Simulation summary

Calculations on the band of the skeletal bend at CH bonded to two C and Hf (mixed with the skeletal bend at C bonded to three C and Hf; Hf-C stretch of C bonded to three C and Hf; the 3rd highest in wavenumber of 3 such; 2 modes per cell) at the reacting site after the step O-H* + Hf(MeCp)2Me(OMe) → O-Hf(MeCp)2Me* + MeOH on low-cristobalite SiO2(101) (single-silanol coverage: 4.9 nm⁻²) (1.6 nm² cell) with rev-vdW-DF2 (remark: such values missed their lab check in r2SCAN+rVV10; the product may have lower forms) yield a harmonic band position averaged over modes with intensities as weights of 349 cm^-1.